First-principles data

Task: estimate the r²SCAN result for ordered GaP₀.₅As₀.₅ (space group P3m1) (P3m1-type order, 17% pairs of dissimilar atoms).
Answer: formation energy -0.5 eV per atom

Q: What does SevenNet-0 (machine-learned potential) give for Pb₂Pd (space group I4/mcm)?
A: The formation energy is -0.2 eV per atom.

Q: What does MACE-MPA-0 (machine-learned potential) give for ordered LiFeP₀.₂₅As₀.₇₅ (space group Amm2)?
A: The formation energy is -0.5 eV per atom.

Task: estimate the r²SCAN result for ordered In₀.₅Ga₀.₅As₀.₅Sb₀.₅ (space group Pmm2) (remark: doubtful: it includes the strain energy of another functional's geometry).
Answer: formation energy -0.3 eV per atom